First-principles data

Ti–V_O–Sc complex (threefold O site) in HfO2 at Δμ(O) = −1.7 eV by VASP (HSE06 single points, Freysoldt) → thermal ionization energy of the first trapped electron 2.17 eV, effective correlation energy U 0.639 eV, binding energy E_bind 1.44 eV